DFT results

At the r2SCAN meta-GGA level, F substituting for Cl in Sb4O5Cl2 (P21/c) (1 in 8) shows an energy of substitution of -1.57 eV.